Simulation summary

At the r2SCAN level, an O atom (neighbours In at 2.04 Å (which has 5 O), In at 2.12 Å (5 O), In at 2.27 Å (6 O), Zn at 2.35 Å (5 O); 2.58 Å from the defect) at an O vacancy (charge +2; the missing O was bonded to 3 In and 1 Zn; nearest metals Zn at 2.1 Å, In at 2.4 Å, In at 2.5 Å, In at 2.6 Å and In at 3.1 Å) in amorphous oxide of In and Zn in the atomic ratio 5:1 (remark: not checked against measurements; a learned potential made the glass; without the cell's charged background, about 0.2 eV higher per unit of positive charge; with the core hole its sign may differ) shows an O 1s XPS binding energy shift (initial-state approximation) referenced to the mean of all O sites in the defect-free film of 0.18 eV and an O 1s binding energy shift without final-state effects, relative to the same atom in the absence of the defect of 0.59 eV.
According to r2SCAN, an O atom (bonded to 1 In and 3 Zn; 2.37 Å from the defect) at an O vacancy with one H 2.1 Å away (charge -1; as H on metal; the missing O was bonded to 2 In and 2 Zn; the metals nearest to the vacant site are In at 1.4 Å, Zn at 2.2 Å, Zn at 2.6 Å, Zn at 2.7 Å and In at 2.7 Å) in amorphous In-Ga-Zn oxide (In:Ga:Zn = 5:1:6) (remark: not checked against measurements; a learned potential made the glass; the structure isn't a minimum in HSE06; it may ionize in a larger cell; metals trap two of the electrons, and in HSE06 such forms are almost never as stable as charge +1; without the cell's charged background, about 0.2 eV higher per unit of positive charge; with the core hole its sign may differ) has an O 1s XPS binding energy shift (initial-state approximation) referenced to the mean of all O sites in the defect-free film of 0.13 eV and an O 1s binding energy shift without final-state effects, relative to the same atom in the absence of the defect of -0.17 eV.
According to r2SCAN, an O atom (bonded to 2 In and 2 Ga; 2.53 Å from the defect) at an O vacancy holding one H (charge -1; as H on metal; the missing O was bonded to 2 In and 2 Ga; nearest metals Ga at 1.6 Å, Ga at 1.7 Å, In at 2.5 Å, In at 2.9 Å and In at 3.5 Å) in amorphous multicomponent oxide with In, Ga and Zn cations in a mole ratio of 3:2:1 (remark: not checked against measurements; a learned potential made the glass; metals trap two of the electrons, and in HSE06 such forms are almost never as stable as charge +1; includes a lasting rearrangement of the glass; without the cell's charged background, about 0.2 eV higher per unit of positive charge; with the core hole its sign may differ) has an O 1s XPS binding energy shift (initial-state approximation) referenced to the mean of all O sites in the defect-free film of 0.52 eV and an O 1s binding energy shift without final-state effects, relative to the same atom in the absence of the defect of 0.16 eV.
At the r2SCAN level, an O atom (bonded to 3 Ga; 3.78 Å from the defect) at an O vacancy (charge +2; the missing O was bonded to 2 Ga and 1 Zn; nearest metals Ga at 2.1 Å, Ga at 2.5 Å, Zn at 2.6 Å, Ga at 2.9 Å and Ga at 3.3 Å) in amorphous oxide of Ga and Zn in the atomic ratio 5:1 (remark: not checked against measurements; a learned potential made the glass; includes a lasting rearrangement of the glass; without the cell's charged background, about 0.2 eV higher per unit of positive charge; with the core hole its sign may differ) shows an O 1s XPS binding energy shift (initial-state approximation) referenced to the mean of all O sites in the defect-free film of 0.05 eV and an O 1s binding energy shift without final-state effects, relative to the same atom in the absence of the defect of 0.26 eV.
At the r2SCAN level, an O atom (neighbours Ga at 1.82 Å (which has 4 O), Ga at 1.86 Å (4 O), In at 2.23 Å (6 O)) in amorphous oxide of In and Ga in the atomic ratio 1:5 (pristine structure from quench run 3) (remark: not checked against measurements; a learned potential made the glass) shows an O 1s XPS binding energy shift (initial-state approximation) referenced to the mean of all O sites in the defect-free film of 0.17 eV.
According to r2SCAN, an O atom (bonded to 1 In and 3 Zn; 3.27 Å from the defect) at interstitial H (charge -1; as a hydroxyl; nearest metals Zn at 2.4 Å, Zn at 2.7 Å, Zn at 2.7 Å, In at 2.8 Å and In at 2.9 Å) in amorphous oxide of In and Zn in the atomic ratio 1:3 (remark: not checked against measurements; a learned potential made the glass; it may ionize in a larger cell; metals trap two of the electrons, and in HSE06 such forms are almost never as stable as charge +1; includes a lasting rearrangement of the glass; without the cell's charged background, about 0.2 eV higher per unit of positive charge; with the core hole its sign may differ) has an O 1s XPS binding energy shift (initial-state approximation) referenced to the mean of all O sites in the defect-free film of -0.02 eV and an O 1s binding energy shift without final-state effects, relative to the same atom in the absence of the defect of -0.53 eV.
At the r2SCAN level, an O atom (bonded to 4 In; 3.04 Å from the defect) at an O vacancy holding one H (charge +1; as H on metal; the missing O was bonded to 4 In; nearest metals In at 2.1 Å, In at 2.2 Å, In at 2.4 Å, In at 2.8 Å and Zn at 3.7 Å) in amorphous In-Zn oxide (In:Zn = 2:1) (remark: not checked against measurements; a learned potential made the glass; the structure isn't a minimum in HSE06; without the cell's charged background, about 0.2 eV higher per unit of positive charge; with the core hole its sign may differ) shows an O 1s XPS binding energy shift (initial-state approximation) referenced to the mean of all O sites in the defect-free film of 0.47 eV and an O 1s binding energy shift without final-state effects, relative to the same atom in the absence of the defect of 0.05 eV.
According to r2SCAN, an O atom (bonded to 1 In and 2 Ga; 3.83 Å from the defect) at an O vacancy holding one H (charge +1; as H on metal; the missing O was bonded to 2 In and 2 Ga; nearest metals Ga at 1.9 Å, Ga at 2.2 Å, In at 2.4 Å, In at 2.4 Å and Zn at 3.5 Å) in amorphous In-Ga-Zn oxide (In:Ga:Zn = 2:3:1) (remark: not checked against measurements; a learned potential made the glass; without the cell's charged background, about 0.2 eV higher per unit of positive charge; with the core hole its sign may differ) has an O 1s XPS binding energy shift (initial-state approximation) referenced to the mean of all O sites in the defect-free film of 0.20 eV and an O 1s binding energy shift without final-state effects, relative to the same atom in the absence of the defect of 0.07 eV.
According to r2SCAN, an O atom (bonded to 1 In, 1 Ga and 1 Zn; 2.57 Å from the defect) at an O vacancy holding one H (charge -1; as H on metal; the missing O was bonded to 2 In and 1 Ga; nearest metals In at 1.9 Å, Ga at 1.9 Å, In at 2.4 Å, Zn at 2.6 Å and Zn at 3.3 Å) in amorphous multicomponent oxide with In, Ga and Zn cations in a mole ratio of 2:1:3 (remark: not checked against measurements; a learned potential made the glass; it may ionize in a larger cell; metals trap two of the electrons, and in HSE06 such forms are almost never as stable as charge +1; without the cell's charged background, about 0.2 eV higher per unit of positive charge; with the core hole its sign may differ) has an O 1s XPS binding energy shift (initial-state approximation) referenced to the mean of all O sites in the defect-free film of 0.17 eV and an O 1s binding energy shift without final-state effects, relative to the same atom in the absence of the defect of -0.06 eV.
At the r2SCAN level, an O atom (bonded to 1 In and 3 Zn; 3.25 Å from the defect) at interstitial H (charge +1; as a hydroxyl; nearest metals In at 2.5 Å, Zn at 2.5 Å, Zn at 2.6 Å, Zn at 2.8 Å and Zn at 2.8 Å) in amorphous oxide of In and Zn in the atomic ratio 1:5 (remark: not checked against measurements; a learned potential made the glass; includes a lasting rearrangement of the glass; without the cell's charged background, about 0.2 eV higher per unit of positive charge; with the core hole its sign may differ) shows an O 1s XPS binding energy shift (initial-state approximation) referenced to the mean of all O sites in the defect-free film of 0.02 eV and an O 1s binding energy shift without final-state effects, relative to the same atom in the absence of the defect of 0.34 eV.
According to r2SCAN, an O atom (bonded to 2 Ga and 1 Zn; to 2 Ga and 2 Zn without the defect; 3.15 Å from the defect) at an O vacancy (charge +2; the missing O was bonded to 1 Ga and 3 Zn; nearest metals Zn at 2.0 Å, Zn at 2.0 Å, Ga at 2.2 Å, Zn at 2.8 Å and Ga at 3.0 Å) in amorphous multicomponent oxide with In, Ga and Zn cations in a mole ratio of 1:3:6 (remark: not checked against measurements; a learned potential made the glass; includes a lasting rearrangement of the glass; without the cell's charged background, about 0.2 eV higher per unit of positive charge; with the core hole its sign may differ) has an O 1s XPS binding energy shift (initial-state approximation) referenced to the mean of all O sites in the defect-free film of 0.68 eV and an O 1s binding energy shift without final-state effects, relative to the same atom in the absence of the defect of -0.37 eV.
At the r2SCAN level, an O atom (bonded to 1 In, 1 Ga and 1 Zn; 2.63 Å from the defect) at an O vacancy holding one H (charge -1; as H on metal; the missing O was bonded to 1 In, 1 Ga and 1 Zn; nearest metals In at 1.6 Å, Zn at 1.9 Å, Ga at 2.1 Å, Ga at 3.1 Å and Ga at 3.3 Å) in amorphous multicomponent oxide with In, Ga and Zn cations in a mole ratio of 1:2:1 (remark: not checked against measurements; a learned potential made the glass; it may ionize in a larger cell; metals trap two of the electrons, and in HSE06 such forms are almost never as stable as charge +1; includes a lasting rearrangement of the glass; without the cell's charged background, about 0.2 eV higher per unit of positive charge; with the core hole its sign may differ) shows an O 1s XPS binding energy shift (initial-state approximation) referenced to the mean of all O sites in the defect-free film of -0.23 eV and an O 1s binding energy shift without final-state effects, relative to the same atom in the absence of the defect of -0.48 eV.
According to r2SCAN, an O atom (bonded to 3 In; 2.90 Å from the defect) (the lower in shift of 2 such) at interstitial H (charge -1; as H on metal; nearest metals In at 1.8 Å, In at 2.2 Å, In at 2.8 Å, Ga at 3.6 Å and In at 3.6 Å) in amorphous multicomponent oxide with In, Ga and Zn cations in a mole ratio of 3:1:1 (remark: not checked against measurements; a learned potential made the glass; the structure isn't a minimum in HSE06; usually not the lowest form at this charge; includes a lasting rearrangement of the glass; without the cell's charged background, about 0.2 eV higher per unit of positive charge; with the core hole its sign may differ) has an O 1s XPS binding energy shift (initial-state approximation) referenced to the mean of all O sites in the defect-free film of -0.47 eV and an O 1s binding energy shift without final-state effects, relative to the same atom in the absence of the defect of 0.20 eV.
According to r2SCAN, an O atom (neighbours Zn at 1.95 Å (which has 4 O), Zn at 1.96 Å (4 O), Zn at 2.00 Å (4 O), Ga at 2.11 Å (5 O)) in amorphous Ga-Zn oxide (Ga:Zn = 1:5) (defect-free, quenched sample 3) (remark: not checked against measurements; a learned potential made the glass) has an O 1s XPS binding energy shift (initial-state approximation) referenced to the mean of all O sites in the defect-free film of 0.26 eV.
At the r2SCAN level, an O atom (neighbours Ga at 1.93 Å (which has 4 O), Zn at 1.93 Å (4 O), In at 2.10 Å (5 O), Zn at 2.34 Å (5 O); H at 2.04 Å; 1.78 Å from the defect) at an O vacancy with one H 3.7 Å away (charge -1; as H on metal; the missing O was bonded to 1 In, 1 Ga and 2 Zn; the metals nearest to the vacant site are Ga at 1.2 Å, Ga at 1.7 Å, Ga at 2.8 Å, Zn at 3.0 Å and In at 3.3 Å) in non-crystalline InGaZnO₄ formed by cooling at 3 kelvin per picosecond (remark: not checked against measurements; a learned potential made the glass; it may ionize in a larger cell; metals trap two of the electrons, and in HSE06 such forms are almost never as stable as charge +1; without the cell's charged background, about 0.2 eV higher per unit of positive charge; with the core hole its sign may differ) shows an O 1s XPS binding energy shift (initial-state approximation) referenced to the mean of all O sites in the defect-free film of -0.45 eV and an O 1s binding energy shift without final-state effects, relative to the same atom in the absence of the defect of -0.82 eV.
At the r2SCAN level, an O atom (bonded to 2 In and 1 Ga; 3.06 Å from the defect) at an O vacancy with one H 3.7 Å away (charge -1; as H on metal; the missing O was bonded to 1 In and 2 Ga; the metals nearest to the vacant site are In at 1.5 Å, In at 2.0 Å, In at 2.4 Å, In at 3.3 Å and Ga at 3.3 Å) in amorphous oxide of In and Ga in the atomic ratio 1:1 (remark: not checked against measurements; a learned potential made the glass; it may ionize in a larger cell; metals trap two of the electrons, and in HSE06 such forms are almost never as stable as charge +1; without the cell's charged background, about 0.2 eV higher per unit of positive charge; with the core hole its sign may differ) shows an O 1s XPS binding energy shift (initial-state approximation) referenced to the mean of all O sites in the defect-free film of -0.25 eV and an O 1s binding energy shift without final-state effects, relative to the same atom in the absence of the defect of -0.12 eV.
According to r2SCAN, an O atom (bonded to 2 Ga and 1 Zn; 3.35 Å from the defect) at interstitial H (charge +1; as a hydroxyl; nearest metals Ga at 2.4 Å, Zn at 2.5 Å, Ga at 2.6 Å, Zn at 3.1 Å and Zn at 3.1 Å) in amorphous oxide of Ga and Zn in the atomic ratio 1:1 (remark: not checked against measurements; a learned potential made the glass; includes a lasting rearrangement of the glass; without the cell's charged background, about 0.2 eV higher per unit of positive charge; with the core hole its sign may differ) has an O 1s XPS binding energy shift (initial-state approximation) referenced to the mean of all O sites in the defect-free film of 0.16 eV and an O 1s binding energy shift without final-state effects, relative to the same atom in the absence of the defect of -0.01 eV.
According to r2SCAN, an O atom (bonded to 4 In; 2.22 Å from the defect) at an O vacancy (charge +2; the missing O was bonded to 2 In and 1 Ga; nearest metals Ga at 2.6 Å, In at 2.6 Å, In at 2.8 Å, In at 3.2 Å and In at 3.4 Å) in amorphous oxide of In and Ga in the atomic ratio 2:1 (remark: not checked against measurements; a learned potential made the glass; includes a lasting rearrangement of the glass; without the cell's charged background, about 0.2 eV higher per unit of positive charge; with the core hole its sign may differ) has an O 1s XPS binding energy shift (initial-state approximation) referenced to the mean of all O sites in the defect-free film of 0.52 eV and an O 1s binding energy shift without final-state effects, relative to the same atom in the absence of the defect of 0.31 eV.
At the r2SCAN level, an O atom (bonded to 2 In and 2 Ga; 3.29 Å from the defect) at interstitial H (charge -1; as a hydroxyl; nearest metals Ga at 2.4 Å, In at 2.6 Å, Ga at 2.7 Å, Ga at 2.8 Å and Ga at 3.1 Å) in amorphous oxide of In and Ga in the atomic ratio 1:2 (remark: not checked against measurements; a learned potential made the glass; metals trap two of the electrons, and in HSE06 such forms are almost never as stable as charge +1; includes a lasting rearrangement of the glass; without the cell's charged background, about 0.2 eV higher per unit of positive charge; with the core hole its sign may differ) shows an O 1s XPS binding energy shift (initial-state approximation) referenced to the mean of all O sites in the defect-free film of -0.36 eV and an O 1s binding energy shift without final-state effects, relative to the same atom in the absence of the defect of 0.00 eV.
At the r2SCAN level, an O atom (bonded to 4 In; 2.39 Å from the defect) at interstitial H (charge -1; as H on metal; nearest metals In at 2.0 Å, In at 2.1 Å, In at 2.1 Å, In at 2.4 Å and In at 4.0 Å) in amorphous oxide of In and Ga in the atomic ratio 3:1 (remark: not checked against measurements; a learned potential made the glass; usually not the lowest form at this charge; without the cell's charged background, about 0.2 eV higher per unit of positive charge; with the core hole its sign may differ) shows an O 1s XPS binding energy shift (initial-state approximation) referenced to the mean of all O sites in the defect-free film of -0.56 eV and an O 1s binding energy shift without final-state effects, relative to the same atom in the absence of the defect of -0.23 eV.
At the r2SCAN level, an O atom (bonded to 1 In and 3 Zn; 3.81 Å from the defect) at an O vacancy with one H 2.9 Å away (charge -1; as H on metal; the missing O was bonded to 4 Zn; the metals nearest to the vacant site are Zn at 1.5 Å, Zn at 1.6 Å, Zn at 1.8 Å, Zn at 2.3 Å and Zn at 3.2 Å) in amorphous In-Zn oxide (In:Zn = 1:2) (remark: not checked against measurements; a learned potential made the glass; it may ionize in a larger cell; metals trap two of the electrons, and in HSE06 such forms are almost never as stable as charge +1; without the cell's charged background, about 0.2 eV higher per unit of positive charge; with the core hole its sign may differ) shows an O 1s XPS binding energy shift (initial-state approximation) referenced to the mean of all O sites in the defect-free film of -0.66 eV and an O 1s binding energy shift without final-state effects, relative to the same atom in the absence of the defect of -0.20 eV.
At the r2SCAN level, an O atom (neighbours Ga at 1.87 Å (which has 5 O), Zn at 1.88 Å (4 O), Zn at 1.90 Å (5 O); 3.7 Å from the defect) at an O vacancy holding one H (charge +1; as H on metal; the missing O was bonded to 1 In and 3 Zn; nearest metals Zn at 1.9 Å, Zn at 2.3 Å, Zn at 2.5 Å, In at 2.8 Å and Zn at 3.8 Å) in amorphous multicomponent oxide with In, Ga and Zn cations in a mole ratio of 2:1:2 (remark: not checked against measurements; a learned potential made the glass; without the cell's charged background, about 0.2 eV higher per unit of positive charge; with the core hole its sign may differ) shows an O 1s XPS binding energy shift (initial-state approximation) referenced to the mean of all O sites in the defect-free film of -0.60 eV and an O 1s binding energy shift without final-state effects, relative to the same atom in the absence of the defect of -0.61 eV.
According to r2SCAN, an O atom (bonded to 1 In, 1 Ga and 1 Zn; 3.04 Å from the defect) at interstitial H (charge -1; as a hydroxyl; nearest metals Ga at 2.3 Å, Ga at 2.4 Å, In at 2.8 Å, In at 2.8 Å and Zn at 2.9 Å) in amorphous In-Ga-Zn oxide (In:Ga:Zn = 1:1:2) (remark: not checked against measurements; a learned potential made the glass; it may ionize in a larger cell; metals trap two of the electrons, and in HSE06 such forms are almost never as stable as charge +1; includes a lasting rearrangement of the glass; without the cell's charged background, about 0.2 eV higher per unit of positive charge; with the core hole its sign may differ) has an O 1s XPS binding energy shift (initial-state approximation) referenced to the mean of all O sites in the defect-free film of -0.22 eV and an O 1s binding energy shift without final-state effects, relative to the same atom in the absence of the defect of -0.15 eV.
According to r2SCAN, an O atom (bonded to 2 Ga and 1 Zn; 2.48 Å from the defect) at interstitial H (charge +1; as a hydroxyl; nearest metals Ga at 2.4 Å, Ga at 2.4 Å, Ga at 2.6 Å, Ga at 2.9 Å and Ga at 2.9 Å) in amorphous Ga-Zn oxide (Ga:Zn = 2:1) (remark: not checked against measurements; a learned potential made the glass; includes a lasting rearrangement of the glass; without the cell's charged background, about 0.2 eV higher per unit of positive charge; with the core hole its sign may differ) has an O 1s XPS binding energy shift (initial-state approximation) referenced to the mean of all O sites in the defect-free film of 0.03 eV and an O 1s binding energy shift without final-state effects, relative to the same atom in the absence of the defect of 0.07 eV.
At the r2SCAN level, an O atom (bonded to 1 Ga and 3 Zn; 2.54 Å from the defect) at interstitial H (charge -1; as H on metal; nearest metals Zn at 1.6 Å, Zn at 1.8 Å, Zn at 2.7 Å, Zn at 3.0 Å and Ga at 3.1 Å) in amorphous In-Ga-Zn oxide (In:Ga:Zn = 1:1:4) (remark: not checked against measurements; a learned potential made the glass; usually not the lowest form at this charge; without the cell's charged background, about 0.2 eV higher per unit of positive charge; with the core hole its sign may differ) shows an O 1s XPS binding energy shift (initial-state approximation) referenced to the mean of all O sites in the defect-free film of -0.13 eV and an O 1s binding energy shift without final-state effects, relative to the same atom in the absence of the defect of -0.04 eV.
At the r2SCAN level, an O atom (bonded to 3 In and 1 Zn; 3.79 Å from the defect) at interstitial H (charge -1; as a hydroxyl; nearest metals Ga at 2.3 Å, In at 2.6 Å, In at 2.8 Å, In at 2.8 Å and Ga at 3.0 Å) in amorphous multicomponent oxide with In, Ga and Zn cations in a mole ratio of 3:1:2 (remark: not checked against measurements; a learned potential made the glass; it may ionize in a larger cell; metals trap two of the electrons, and in HSE06 such forms are almost never as stable as charge +1; without the cell's charged background, about 0.2 eV higher per unit of positive charge; with the core hole its sign may differ) shows an O 1s XPS binding energy shift (initial-state approximation) referenced to the mean of all O sites in the defect-free film of 0.03 eV and an O 1s binding energy shift without final-state effects, relative to the same atom in the absence of the defect of -0.06 eV.
According to r2SCAN, an O atom (bonded to 1 Ga and 3 Zn; 3.06 Å from the defect) at an O vacancy with one H 2.4 Å away (charge -1; as H on metal; the missing O was bonded to 1 Ga and 3 Zn; the metals nearest to the vacant site are Zn at 1.6 Å, Ga at 1.8 Å, Zn at 2.0 Å, Zn at 2.5 Å and Zn at 3.5 Å) in amorphous Ga-Zn oxide (Ga:Zn = 1:2) (remark: not checked against measurements; a learned potential made the glass; metals trap two of the electrons, and in HSE06 such forms are almost never as stable as charge +1; without the cell's charged background, about 0.2 eV higher per unit of positive charge; with the core hole its sign may differ) has an O 1s XPS binding energy shift (initial-state approximation) referenced to the mean of all O sites in the defect-free film of -0.04 eV and an O 1s binding energy shift without final-state effects, relative to the same atom in the absence of the defect of -0.23 eV.
At the r2SCAN level, an O atom (bonded to 4 In; 3.87 Å from the defect) at interstitial H (charge -1; as a hydroxyl; nearest metals In at 2.5 Å, In at 2.7 Å, In at 2.8 Å, In at 2.9 Å and In at 2.9 Å) in amorphous In₂O₃ (a-In₂O₃) (remark: not checked against measurements; a learned potential made the glass; it may ionize in a larger cell; metals trap two of the electrons, and in HSE06 such forms are almost never as stable as charge +1; includes a lasting rearrangement of the glass; without the cell's charged background, about 0.2 eV higher per unit of positive charge; with the core hole its sign may differ) shows an O 1s XPS binding energy shift (initial-state approximation) referenced to the mean of all O sites in the defect-free film of 0.03 eV and an O 1s binding energy shift without final-state effects, relative to the same atom in the absence of the defect of 0.03 eV.
According to r2SCAN, an O atom (bonded to 2 Ga and 1 Zn; 3.00 Å from the defect) at an O vacancy with one H 2.6 Å away (charge -1; as H on metal; the missing O was bonded to 1 Ga and 3 Zn; the metals nearest to the vacant site are Ga at 1.5 Å, Zn at 1.7 Å, Zn at 1.8 Å, Zn at 3.0 Å and Ga at 3.3 Å) in amorphous multicomponent oxide with In, Ga and Zn cations in a mole ratio of 1:3:2 (remark: not checked against measurements; a learned potential made the glass; metals trap two of the electrons, and in HSE06 such forms are almost never as stable as charge +1; without the cell's charged background, about 0.2 eV higher per unit of positive charge; with the core hole its sign may differ) has an O 1s XPS binding energy shift (initial-state approximation) referenced to the mean of all O sites in the defect-free film of -0.50 eV and an O 1s binding energy shift without final-state effects, relative to the same atom in the absence of the defect of 0.10 eV.
According to r2SCAN, an O atom (neighbours Zn at 2.01 Å (which has 5 O), In at 2.10 Å (6 O), In at 2.10 Å (5 O), In at 2.27 Å (6 O)) in amorphous multicomponent oxide with In, Ga and Zn cations in a mole ratio of 5:1:3 (pristine structure from quench run 6) (remark: not checked against measurements; a learned potential made the glass) has an O 1s XPS binding energy shift (initial-state approximation) referenced to the mean of all O sites in the defect-free film of -0.37 eV.